Pd3Cu2Au4Sn (0 1 0) (space group No. 65) by PET-MAD, on structures that it relaxed and DFT didn't (remark: on (010), next to Au) -> activation energy for dissociative chemisorption of H2O(g) (ML potential energies and geometries) 1.53 eV, activation energy for H2O* dissociation (ML potential energies and geometries) 1.71 eV, energy of the H2O dissociation transition state, optimised and evaluated with a machine-learned interatomic potential 1.53 eV, co-adsorption energy of neighbouring H2O fragments from a machine-learning interatomic potential at its own optimised geometries 1.15 eV
InMo3Te3 (space group P63/m), (10-10) surface by PET-MAD, on structures that it relaxed and DFT didn't (remark: on (10−10), nearest to In and Te) -> activation energy for dissociative chemisorption of H2O(g) (ML potential energies and geometries) 1.23 eV, activation energy for H2O* dissociation (ML potential energies and geometries) 1.48 eV, energy of the H2O dissociation transition state, optimised and evaluated with a machine-learned interatomic potential 1.23 eV, co-adsorption energy of neighbouring H2O fragments from a machine-learning interatomic potential at its own optimised geometries 1.16 eV
Sc5Hf6N12 (space group P-3m1), (0001) surface by PET-MAD, on structures that it relaxed and DFT didn't (remark: on (0001), with the saddle 0.26 eV below the gas) -> activation energy for dissociative chemisorption of H2O(g) (ML potential energies and geometries) 0.00 eV
Rh2Ir2Cu (0001) (space group No. 164) by PET-MAD, on structures that it relaxed and DFT didn't (remark: on the Ir side of (0001), next to Ir) -> activation energy for dissociative chemisorption of H2O(g) (ML potential energies and geometries) 0.33 eV, activation energy for H2O* dissociation (ML potential energies and geometries) 0.76 eV, energy of the H2O dissociation transition state, optimised and evaluated with a machine-learned interatomic potential 0.33 eV, co-adsorption energy of neighbouring H2O fragments from a machine-learning interatomic potential at its own optimised geometries -0.12 eV
TaVO5 (space group P4/n), (001) surface by PET-MAD, on structures that it relaxed and DFT didn't (remark: on (001), O next to V, H to O and Ta) -> activation energy for dissociative chemisorption of H2O(g) (ML potential energies and geometries) 0.66 eV, activation energy for H2O* dissociation (ML potential energies and geometries) 1.44 eV, energy of the H2O dissociation transition state, optimised and evaluated with a machine-learned interatomic potential 0.66 eV
SrCa2Al6C6 (space group P-31m), (2-1-11) surface by PET-MAD, on structures that it relaxed and DFT didn't (remark: on (2−1−11), with the saddle 0.88 eV below the gas) -> activation energy for dissociative chemisorption of H2O(g) (ML potential energies and geometries) 0.00 eV
Pd5HgP (0 0 1) (space group No. 123) by PET-MAD, on structures that it relaxed and DFT didn't (remark: on the Pd side of (001), nearest to Pd) -> activation energy for dissociative chemisorption of H2O(g) (ML potential energies and geometries) 0.76 eV, activation energy for H2O* dissociation (ML potential energies and geometries) 1.23 eV, energy of the H2O dissociation transition state, optimised and evaluated with a machine-learned interatomic potential 0.76 eV, co-adsorption energy of neighbouring H2O fragments from a machine-learning interatomic potential at its own optimised geometries 0.20 eV
NiPd4Pt8Al (1 0 3) (space group No. 127) by PET-MAD, on structures that it relaxed and DFT didn't (remark: on (103), with the saddle 0.17 eV below the gas) -> activation energy for dissociative chemisorption of H2O(g) (ML potential energies and geometries) 0.00 eV
Pd2PtAl6 (1 0 1) (space group No. 71) by PET-MAD, on structures that it relaxed and DFT didn't (remark: on (101), with the saddle 0.36 eV below the gas) -> activation energy for dissociative chemisorption of H2O(g) (ML potential energies and geometries) 0.00 eV
Cu6AuO8 (0 1 1) (space group No. 71) by PET-MAD, on structures that it relaxed and DFT didn't (remark: on the first side of (011), with the saddle 0.76 eV below the gas) -> activation energy for dissociative chemisorption of H2O(g) (ML potential energies and geometries) 0.00 eV
Rh5AgSn2 (1 0 2) (space group No. 141) by PET-MAD, on structures that it relaxed and DFT didn't (remark: on (102), next to Rh) -> activation energy for dissociative chemisorption of H2O(g) (ML potential energies and geometries) 0.34 eV, activation energy for H2O* dissociation (ML potential energies and geometries) 0.74 eV, energy of the H2O dissociation transition state, optimised and evaluated with a machine-learned interatomic potential 0.34 eV
MgTa2O6 (magnesium tantalate) (space group No. 136), (1 0 0) slab by PET-MAD, on structures that it relaxed and DFT didn't (remark: on (100), with the saddle 1.20 eV below the gas) -> activation energy for dissociative chemisorption of H2O(g) (ML potential energies and geometries) 0.00 eV
PtSi2 (space group Fm-3m), (111) surface by PET-MAD, on structures that it relaxed and DFT didn't (remark: on (111), O next to Si, H to Pt) -> activation energy for dissociative chemisorption of H2O(g) (ML potential energies and geometries) 0.40 eV, activation energy for H2O* dissociation (ML potential energies and geometries) 0.50 eV, energy of the H2O dissociation transition state, optimised and evaluated with a machine-learned interatomic potential 0.40 eV
LiBiO3 (lithium bismuthate) (space group No. 12), (0 0 1) slab by PET-MAD, on structures that it relaxed and DFT didn't (remark: on (001), O next to Bi, H to O) -> activation energy for dissociative chemisorption of H2O(g) (ML potential energies and geometries) 1.03 eV, activation energy for H2O* dissociation (ML potential energies and geometries) 1.62 eV, energy of the H2O dissociation transition state, optimised and evaluated with a machine-learned interatomic potential 1.03 eV, co-adsorption energy of neighbouring H2O fragments from a machine-learning interatomic potential at its own optimised geometries 1.00 eV
Co3GaGe2 (0001) (space group No. 191) by PET-MAD, on structures that it relaxed and DFT didn't (remark: on (0001), O next to Ge, H to Co) -> activation energy for dissociative chemisorption of H2O(g) (ML potential energies and geometries) 0.72 eV, activation energy for H2O* dissociation (ML potential energies and geometries) 0.89 eV, energy of the H2O dissociation transition state, optimised and evaluated with a machine-learned interatomic potential 0.72 eV, co-adsorption energy of neighbouring H2O fragments from a machine-learning interatomic potential at its own optimised geometries -0.78 eV